First-principles data

[HSE06 hybrid DFT] tetragonal U2W (space group I4/mmm), (100)-oriented surface, 5.1 Å film: electronic density of states near the Fermi level (within about 0.2 eV) = 1.246 states/eV per atom